rev-vdW-DF2 predicts that CHCHCCHCO on Cu(111) has a shortest bond from adsorbate C to surface Cu of 1.96 Å, a shortest bond from adsorbate O to surface Cu of 2.21 Å, a longest C-H bond length within the adsorbate of 1.11 Å, a longest C-C bond length within the adsorbate of 1.44 Å and a C-O bond length within the adsorbate of 1.26 Å.